crystal, system, method, remark, result
a free-standing (011) film of 4 cation layers cut from polar orthorhombic (Pca21) ZrO2, "polar axis c, bare, faces named by its polarization as cut", HSE06 on r2SCAN+rVV10 geometries, "not checked against measurements; the film left that phase as it relaxed, and what it became depends on the search", "excess energy per surface area (mean of both faces, relative to the crystal) 1.066 J/m²; energy relative to the bulk monoclinic (P21/c) phase 692.0 meV per cation; vacuum level at the polarization's positive face minus that at its negative face 0.00 eV"
polar o-phase (Pca21) HfO2 (101) film with 8 layers of metal ions and vacuum on both sides, "polar axis [001], (1×2) surface cell of 73 Å² with 3 × (OH⁻ adsorbed on the P+ surface, H⁺ on the P− surface)", PBEsol on r2SCAN+rVV10 geometries, not checked against measurements; includes the effect of the field from its faces' net charge, "excess energy per surface area (mean of both faces, relative to the crystal and free H2O at 0 K) 1.121 J/m²; energy relative to the bulk monoclinic (P21/c) phase and free H2O at 0 K 378.3 meV per cation; energy change from the bare film (per pair of charges put on the faces, taking up H2O, negative if favorable) -2.571 eV"